DFT results

Formula; Symmetry; Case; Method; Remark; Result
CF2/Al(111), clean surface; -; coverage 0.91 per nm², reacted: split into CF (on Al) and F (on Al), 1 C-F bond opened; rev-vdW-DF2; "the same calculation in r2SCAN+rVV10 missed its lab check; other products may be lower"; adsorption energy with surface reaction, referenced to the gas-phase molecule (exothermic negative) -3.67 eV
the reactant complex of the gas-phase ligand exchange WOCl4 + AlH3 → WH(O)Cl3 + AlH2Cl; -; singlet; ωB97M-V//ωB97X-D3(BJ); not checked against measurements; enthalpy relative to the separated reactants at 298 K -87.7 kJ/mol
Pca2_1 HfO2 (110) slab in vacuum (5 cation layers); -; polar axis along c, clean surfaces; HSE06 on r²SCAN+rVV10 geometries; "not checked against measurements; the k-mesh can miss a band edge"; "electron affinity from the bulk band edge for the surface with the higher vacuum level 0.85 eV; E_vac − E_CBM(bulk) at the face with the lower vacuum level 0.75 eV"
H2 molecule at an interstitial site in amorphous InGaZnO with an In:Ga:Zn ratio of 1:1:2; -; void-adjacent site average; r²SCAN; "a learned potential made the glass; not checked against measurements"; "lowest elementary-step barrier from H2 to a metal-bound hydrogen atom and a hydroxyl group in the 0 charge state 0.50 eV; lowest single-hop migration barrier of H2 in charge state 0 0.89 eV"
Al(CH3)Br2* → AlBr2* + CH3* on Al-terminated Al3Ta(110); -; -; harmonic transition-state theory on r²SCAN+rVV10//rev-vdW-DF2; "the same calculation in rev-vdW-DF2 missed its lab check on barriers; no saddle, and the path may rise further"; "decadic logarithm of the forward rate coefficient in s⁻¹ at 200 °C 6.7; decadic logarithm of the forward rate coefficient in s⁻¹ at 300 °C 8.0; decadic logarithm of the forward rate coefficient in s⁻¹ at 400 °C 8.7; log10 of the backward rate constant in site⁻¹ s⁻¹ at 300 °C and unit coverages 13.1; log10 of the reactive sticking probability at 300 °C 0.0"
gas-phase reaction InH3(PH3) → InH3 + PH3; -; -; ωB97M(2)//PBE0-D3(BJ); this method missed its lab check; bond dissociation enthalpy at 298 K 41.1 kJ/mol
Ni3 Sn1; Pmmn, no. 59; with b the longer of the a and b axes; TASK; not checked against measurements; "ballistic conductance per unit area across the (111) plane 0.755 ×10¹⁵ S/m²; average Sharvin conductance per unit area over all plane orientations 0.743 ×10¹⁵ S/m²"
copper dialuminide; I4/mcm, no. 140; V_CuV_Al; r²SCAN; "this method missed its lab check on diffusion in compounds; a lower path may exist"; "E_m in the basal plane 0.77 eV; basal-plane diffusion activation energy Q, E_f + E_m, stoichiometric composition at 300 °C 2.77 eV"
amorphous Si3N4 surface with 4.3 NH2 nm⁻² and 4.3 NH nm⁻²; -; "(cyclopentadienyl)tris(dimethylamido)hafnium adsorbed on a full inhibitor layer of benzotriazole (bound by benzotriazole + NH2* → C6H4N3* + NH3; 3.4 per nm²), 1.16 nm² surface unit cell"; rev-vdW-DF2//r²SCAN+rVV10; "not checked against measurements; one patch of a glass that a learned potential made; the slab has a lower form"; molecular adsorption energy, E(surface + molecule) − E(surface) − E(molecule) -0.68 eV
gaseous TaCl4(NC4H8); -; name: tetrachloro(pyrrolidino)tantalum; ωB97X-D3(BJ); -; zero-point energy correction 3.426 eV
OH-terminated α-cristobalite SiO2(101) bearing 4.9 single Si–OH groups per square nanometer; -; "C atom (in C4H12NO3Si; bonded to 3 H and Si) of the adsorbed product of the step O-SiMe2(NMe2)* + O3 → O-SiMe(NMe2)(CH2-OOOH)* (earlier: SiMe2(NMe2)2 binds at O-H and loses NMe2 as HNMe2), adsorption density 0.61 nm⁻²"; r²SCAN on r²SCAN+rVV10 geometries; the product may have lower forms; "Bader effective charge of carbon in the ground state -0.78 e; C Bader charge (core-hole state, incl. hole charge) -1.43 e; adsorbate's uptake of Bader electrons in response to core ionisation (overstates the charge transfer) 0.08"
single As-for-Nb substitution 1.2 Å under the terminating Si plane of NbSi2(10-12); -; relaxed As position: off-site; BEEF-vdW on rescaled rev-vdW-DF2 geometries; "the same calculation in rev-vdW-DF2 missed its lab check on pure metals; metastable, as a structure with a displaced host atom lies lower; reference state: metastable, as a structure with a displaced host atom lies lower"; ΔE_seg (this site minus the equivalent site at 4.1 Å depth) -2.00 eV
elemental tantalum; Im-3m, no. 229; diffusion of interstitial nickel; PBEsol on r²SCAN geometries; not checked against measurements; solution energy at the highest saddle point, relative to bulk Ni 2.76 eV
bixbyite In2O3; Ia-3; N migration by the interstitial mechanism, path: the lowest for long-range travel, charge +3; r²SCAN; "a rival form or path lies close; not checked against measurements"; "migration volume ΔV_m = ∂E_m/∂P -3.2 Å³; rate of change of the diffusion barrier with equibiaxial tensile strain in the (001) plane, lowest value over orientations 13 meV/%; rate of change of the diffusion barrier with equibiaxial tensile strain in the (001) plane, highest value over orientations 47 meV/%; min. dE_m/dε over orientations (uniaxial stress ∥ [110], tensile ε > 0) -38 meV/%; highest change in migration barrier per unit tensile strain over all orientations, uniaxial stress along [110] 70 meV/%"
gaseous AlH3(NHMe2); -; name: (dimethylamine)trihydridoaluminium; binary-encounter-Bethe (BEB) theory on Hartree-Fock orbitals with an ωB97M-V threshold; not checked against measurements; "total EI cross section (10 eV) 0.0620 Å²; total EI cross section (12 eV) 0.932 Å²; total EI cross section (15 eV) 2.34 Å²; total EI cross section (20 eV) 5.08 Å²; total EI cross section (30 eV) 8.97 Å²; total EI cross section (50 eV) 11.8 Å²"
interstitial O in a-InGaZnO4 at a reduced density of 5.24 g/cm³; -; at a site where it rests at charge 0 as a peroxide ion, with O bonded to Zn at 1.96 Å, Zn at 2.10 Å, In at 2.23 Å, and O bonded to Zn at 2.01 Å, In at 2.32 Å, Fermi level at the conduction band minimum, against ½O2; r²SCAN; "a learned potential made the glass; not checked against measurements, and a related check on crystals missed; one site in one model"; "formation energy of the defect in the 0 charge state 0.68 eV; formation energy of the defect in the -2 charge state -1.03 eV"
hydrogen-passivated Si(100)-2×1 surface with a single H on every dimer atom; -; "C atom (in C4H9O; bonded to 2 H, O and C) of reacted butanal (turned into C4H9O (with H from the slab, on Si)), adsorption density 0.85 nm⁻²"; r²SCAN on r²SCAN+rVV10 geometries; other products may be lower; "Bader effective charge of carbon in the ground state 0.50 e; C Bader charge (core-hole state, incl. hole charge) -0.57 e; adsorbate's uptake of Bader electrons in response to core ionisation (overstates the charge transfer) 0.17"
β-gallia; -; (V_Ga–H_i) defect complex, charge -1, spin 1/2, on the Ga site with 4 O at a mean 1.84 Å, about Cs symmetry, nucleus: Ga with 4 O at 1.82 to 1.86 Å, 4.27 Å from the atom with the most spin; HSE06; the isotropic part lacks core polarization; "⁶⁹Ga isotropic hyperfine coupling -4.06 MHz; ⁶⁹Ga anisotropic hyperfine parameter b (A∥ = a + 2b) 0.39 MHz"
gaseous Ta(NtBu)Cl; -; name: (tert-butylimido)chlorotantalum; ωB97X-D3(BJ); -; zero-point energy correction 3.488 eV
reaction Ru(EtCp)2* + H* → Ru(EtCp)* + EtCpH* on Ru(0001); -; EtCpH: 1-ethylcyclopentadiene; RPBE//rev-vdW-DF2; "the path may rise further; only an estimate, as no saddle converged"; E_act vs. separately adsorbed reactants 1.81 eV
amorphous multicomponent oxide with In, Ga and Zn cations in a mole ratio of 5:1:3; -; "O atom (bonded to 3 In and 1 Zn; 3.34 Å from the defect) at an O vacancy (charge 0; the missing O was bonded to 2 In and 1 Zn; nearest metals In at 1.4 Å, In at 2.1 Å, Zn at 2.2 Å, In at 3.2 Å and Zn at 3.3 Å)"; HSE06 on r²SCAN geometries; "such values missed their lab check; a learned potential made the glass"; ¹⁷O NMR quadrupolar coupling parameter C_Q 3.35 MHz
the gas-phase reaction Al(CH3)3 + HOSiH2OSiH2OH → Al(OSiH2OSiH2OH)(CH3)2 + CH4; -; "second reactant: a molecular model of a pair of neighbouring silanols; surface modeled: silica"; transition-state theory with Eckart tunneling on PW6B95-D3(BJ)//ωB97X-D3(BJ); "not checked against measurements; a proton relay through the neighboring OH wasn't searched, and can be far lower; overstated, as the saddle lies below the reactants"; "log10(k_∞/cm³ molecule⁻¹ s⁻¹) at 100 °C -12.2; log10(k_∞/cm³ molecule⁻¹ s⁻¹) at 200 °C -12.9; log10(k_∞/cm³ molecule⁻¹ s⁻¹) at 300 °C -13.4; log10(k_∞/cm³ molecule⁻¹ s⁻¹) at 400 °C -13.7"
SiO2/Si(001) interface (model 3); -; Si dangling bond (backed by three Si, a model of the Pb1 centre) with added F near the interface, Si side of interface 1, d = 1.1 Å; r²SCAN; "one site in one model; shallow levels aren't counted; a lower structure may be missing"; stable charge state throughout the Si band gap 0.00 e
gas-phase reaction Hf(CH3O)3Cp + SiH3OH → Hf(OSiH3)(CH3O)2Cp + CH3OH; -; "second reactant: a molecular model of a lone silanol, in its smallest model; surface modeled: silica"; PW6B95-D3(BJ)//ωB97X-D3(BJ); not checked against measurements; enthalpy barrier at 298 K with respect to the free reactants on the singlet potential energy surface -23.6 kJ/mol
amorphous multicomponent oxide with In, Ga and Zn cations in a mole ratio of 5:1:6; -; "In atom (bonded to 5 O; 3.76 Å from the defect) at an O vacancy holding one H (charge -1; as H on metal; the missing O was bonded to 2 In and 2 Zn; nearest metals Zn at 2.0 Å, Zn at 2.1 Å, In at 2.1 Å, In at 2.3 Å and In at 3.7 Å)"; HSE06 on r²SCAN geometries; "such values missed their lab check, which had only other elements; a learned potential made the glass; metals trap two of the electrons, and in HSE06 such forms are almost never as stable as charge +1; includes a lasting rearrangement of the glass"; quadrupole coupling constant C_Q of ¹¹⁵In -247 MHz
4H-SiC; P63mc; interstitial Ta, net spin 0 μB at charge +1 and 1 μB at charge 0; DD-r²SCAN; "a lower electronic state was found; such values missed their lab check"; "vertical emission energy for radiative capture of an electron by the defect in charge state +1 0.51 eV; vertical electron photoionization energy of the defect in charge state 0 1.58 eV; vertical emission energy for radiative hole capture at charge state 0 1.92 eV; vertical photoionization energy for hole emission from charge state +1 2.99 eV"
interfacial N in the Cu(111)/Ti-TiN(111) coincidence interface (Ti-terminated TiN); -; areal solute density 1/0.66 nm⁻², commensurate 4:3 surface cells, θ = 30°, ε(TiN) = -2.4%, -2.4%; r²SCAN; "not checked against measurements; an idealized interface, with no sites tried inside the TiN; the conductor would break within itself first"; free surface segregation energy, bulk Cu interstitial site → Cu fracture surface (negative when surface-bound) -0.67 eV
HfO2:(Gd,Nb) in the polar Pca2₁ phase, on 6.25% and 6.25% of cation sites respectively; -; zero external stress, one Hf28Gd2Nb2O64 SQS supercell, one domain, index 1 for the long axis and 3 for the polar axis, pointing along P relative to fluorite; r²SCAN; not checked against measurements; "C11 358 GPa; C22 401 GPa; C33 391 GPa; C23 129 GPa; C13 105 GPa; C12 137 GPa"
interstitial O near the interface of amorphous HfO2 on amorphous SiO2; -; 0.3 Å into the amorphous HfO2 from interface 2, bonded to 2 O at charge +2, bonded to 1 Hf + 1 Si at charge -2; TASK; "one site in one model; shallow levels aren't counted; includes a wider rearrangement of the stack; probably a metastable form; its depth differs with its charge"; "stable charge state q at E_F = E_V (amorphous HfO2) 1 e; thermodynamically stable charge state for E_F at the a-HfO2 CBM -2 e"
CH3F on Rh(211); -; -; RPBE//rev-vdW-DF2; the same calculation in rev-vdW-DF2 missed its lab check; "adsorption energy E_ads (negative = bound) 0.06 eV; ΔE_form with CH4, HF and H2 gases as the energy reference 1.27 eV"
Mo(110), with half a layer of O in threefold hollows (2×1); -; C atom (bonded to 3 H and C) of intact adsorbed EtCOOH, coverage 0.89 per nm²; PBEsol ΔSCF on r²SCAN+rVV10 geometries; not checked against measurements; C 1s binding energy plus adsorbate-free surface work function, minus the 1s binding energy of C bonded to 3 H and C in gaseous propionic acid -0.60 eV
O2 adsorbed on amorphous Al2O3 with 7.2 OH per nm²; -; coverage 0.90 per nm², intact; HSE06-D3//r²SCAN+rVV10; "not checked against measurements; one small patch, and a learned potential made the glass; the surface is metastable, as it has a lower form"; adsorption energy (negative if bound) -0.12 eV